First-principles data

Within ωB97M-V//ωB97X-D3(BJ), the gas-phase dissociative ionization e⁻ + Ni(MeCp) → Ni⁺ + MeCp + 2 e⁻ (remark: not checked against measurements; unsure, as CCSD(T) disagrees) is found to have a thermochemical onset at 0 K of 10.29 eV.
Within B2GP-PLYP-D3(BJ)//ωB97X-D3(BJ), the gas-phase dissociative ionization e⁻ + MgCp(SMe) → MgCp + SMe⁺ + 2 e⁻ (remark: not checked against measurements) is found to have a thermochemical onset at 0 K of 12.36 eV.
Within PBE0-D3(BJ)//ωB97X-D3(BJ), the electron-impact fragmentation of IrHF2 gas into the cation IrHF⁺ and the atomic anion F⁻ (remark: not checked against measurements) is found to have a thermochemical onset at 0 K of 10.84 eV.
the gas-phase dissociative ionization e⁻ + SiEt(NMe2)3 → Si(NMe2)3⁺ + C2H5 + 2 e⁻ was studied in B2GP-PLYP-D3(BJ)//ωB97X-D3(BJ) (remark: not checked against measurements), where its thermochemical onset at 0 K equals 8.47 eV.
the gas-phase dissociative electron attachment e⁻ + Mo(O)EtCl → MoOCl + C2H5⁻ was studied in ωB97M-V//ωB97X-D3(BJ) (remark: not checked against measurements; a ground state's spin is unsure), where its thermochemical onset at 0 K equals 2.91 eV.
the gas-phase electron-impact dissociative ionization e + PtO2 → PtO⁺ + O + 2e was studied in PBE0-D3(BJ)//ωB97X-D3(BJ) (remark: not checked against measurements), where its thermochemical onset at 0 K equals 14.26 eV.
the gas-phase dissociative ionization e⁻ + Si(OMe)3(OEt) → Si(OMe)3⁺ + OEt + 2 e⁻ was studied in PBE0-D3(BJ)//ωB97X-D3(BJ) (remark: not checked against measurements; a structure keeps a stray imaginary mode), where its thermochemical onset at 0 K equals 11.17 eV.
the gas-phase EI fragmentation pathway TaF5(AsH3) + e⁻ → TaF4(AsH3) + F⁺ + 2e⁻ was studied in ωB97M-V//ωB97X-D3(BJ) (remark: not checked against measurements), where its thermochemical onset at 0 K equals 23.56 eV.
the gas-phase ion-pair formation e⁻ + BH3(NMe3) → BH2(NMe3)⁺ + H⁻ + e⁻ was studied in CCSD(T)//ωB97X-D3(BJ) (remark: not checked against measurements), where its thermochemical onset at 0 K equals 8.75 eV.
the gas-phase EI fragmentation pathway TiF3 + e⁻ → TiF2 + F⁺ + 2e⁻ was studied in ωB97M-V//ωB97X-D3(BJ) (remark: not checked against measurements), where its thermochemical onset at 0 K equals 23.72 eV.
the gas-phase dissociative ionization e⁻ + AlCl(OiPr) → Al(OiPr) + Cl⁺ + 2 e⁻ was studied in r²SCAN-D4//ωB97X-D3(BJ) (remark: not checked against measurements), where its thermochemical onset at 0 K equals 16.30 eV.
Within ωB97M-V//ωB97X-D3(BJ), the gas-phase dissociative ionization e⁻ + SnEtCl2 → SnCl2⁺ + C2H5 + 2 e⁻ (remark: not checked against measurements) is found to have a thermochemical onset at 0 K of 10.81 eV.
the electron-impact fragmentation of WO(NH2) gas into the cation W(NH2)⁺ and the atomic anion O⁻ was studied in B2GP-PLYP-D3(BJ)//ωB97X-D3(BJ) (remark: not checked against measurements), where its thermochemical onset at 0 K equals 12.99 eV.
the gas-phase EI fragmentation pathway SiO(OH)2 + e⁻ → Si(OH)2 + O⁺ + 2e⁻ was studied in ωB97M-V//ωB97X-D3(BJ) (remark: not checked against measurements), where its thermochemical onset at 0 K equals 19.41 eV.
the gas-phase dissociative ionization e⁻ + RhCp(chd) → Rh(chd)⁺ + Cp + 2 e⁻ (chd: 1,3-cyclohexadiene) was studied in B2GP-PLYP-D3(BJ)//ωB97X-D3(BJ) (remark: not checked against measurements), where its thermochemical onset at 0 K equals 10.56 eV.
the electron-impact fragmentation of SbCl2(NCO) gas into the cation SbCl(NCO)⁺ and the atomic anion Cl⁻ was studied in ωB97M-V//ωB97X-D3(BJ) (remark: not checked against measurements), where its thermochemical onset at 0 K equals 7.94 eV.
dissociative electron capture by gaseous GeH2(SiH3) to form the GeH2⁻ anion and neutral SiH3 was studied in PBE0-D3(BJ)//ωB97X-D3(BJ) (remark: not checked against measurements), where its thermochemical onset at 0 K equals 1.00 eV.
Within CCSD(T)//ωB97X-D3(BJ), the gas-phase dissociative electron attachment e⁻ + Nb(OEt) → Nb + OEt⁻ (remark: not checked against measurements) is found to have a thermochemical onset at 0 K of 2.67 eV.
Within ωB97M-V//ωB97X-D3(BJ), the gas-phase ion-pair formation e⁻ + BMe2Cl → BMe2⁺ + Cl⁻ + e⁻ (remark: not checked against measurements) is found to have a thermochemical onset at 0 K of 7.71 eV.
Within B2GP-PLYP-D3(BJ)//ωB97X-D3(BJ), the gas-phase electron-impact dissociative ionization e + MoOF4 → MoOF3⁺ + F + 2e (remark: not checked against measurements) is found to have a thermochemical onset at 0 K of 13.39 eV.
Within PBE0-D3(BJ)//ωB97X-D3(BJ), the gas-phase dissociative ionization e⁻ + Ge(vinyl)3 → Ge(vinyl)2⁺ + C2H3 + 2 e⁻ (remark: not checked against measurements) is found to have a thermochemical onset at 0 K of 10.08 eV.
Within CCSD(T)//ωB97X-D3(BJ), the gas-phase dissociative electron attachment e⁻ + GeMe3F → GeMe2F + CH3⁻ (remark: not checked against measurements) is found to have a thermochemical onset at 0 K of 3.48 eV.
the electron-impact fragmentation of WO2(OH)2 gas into the cation WO(OH)2⁺ and the atomic anion O⁻ was studied in r²SCAN-D4//ωB97X-D3(BJ) (remark: not checked against measurements), where its thermochemical onset at 0 K equals 13.54 eV.
the gas-phase dissociative ionization e⁻ + MoOCl(OH) → MoO(OH) + Cl⁺ + 2 e⁻ was studied in CCSD(T)//ωB97X-D3(BJ) (remark: not checked against measurements; some of this molecule's thresholds have a large triples correction), where its thermochemical onset at 0 K equals 17.17 eV.
the gas-phase dissociative ionization e⁻ + InMe(SiH3) → InMe + SiH3⁺ + 2 e⁻ was studied in r²SCAN-D4//ωB97X-D3(BJ) (remark: not checked against measurements), where its thermochemical onset at 0 K equals 9.47 eV.
Within r²SCAN-D4//ωB97X-D3(BJ), the gas-phase EI fragmentation pathway SbFCl2 + e⁻ → SbFCl + Cl⁺ + 2e⁻ (remark: not checked against measurements) is found to have a thermochemical onset at 0 K of 16.55 eV.
the gas-phase dissociative electron attachment e⁻ + SeMe(SMe) → SeMe⁻ + SMe was studied in r²SCAN-D4//ωB97X-D3(BJ) (remark: not checked against measurements), where its thermochemical onset at 0 K equals 0.68 eV.
the gas-phase dissociative electron attachment e⁻ + HfCp2H → HfCp2 + H⁻ was studied in PBE0-D3(BJ)//ωB97X-D3(BJ) (remark: not checked against measurements; a ground state's spin is unsure), where its thermochemical onset at 0 K equals 2.64 eV.
Within B2GP-PLYP-D3(BJ)//ωB97X-D3(BJ), the gas-phase DEA reaction BCl2I + e⁻ → BCl2 + I⁻ (remark: not checked against measurements) is found to have a thermochemical onset at 0 K of 0.47 eV.
Within r²SCAN-D4//ωB97X-D3(BJ), the gas-phase dissociative ionization e⁻ + SnMe2Et → SnMe2⁺ + C2H5 + 2 e⁻ (remark: not checked against measurements) is found to have a thermochemical onset at 0 K of 8.96 eV.
the gas-phase dissociative electron attachment e⁻ + Cu(OtBu) → Cu + OtBu⁻ was studied in PBE0-D3(BJ)//ωB97X-D3(BJ) (remark: not checked against measurements), where its thermochemical onset at 0 K equals 0.76 eV.
the gas-phase ion-pair formation e⁻ + Mg(OH)(OtBu) → Mg(OtBu)⁺ (rearranged) + OH⁻ + e⁻ was studied in PBE0-D3(BJ)//ωB97X-D3(BJ) (remark: not checked against measurements), where its thermochemical onset at 0 K equals 9.92 eV.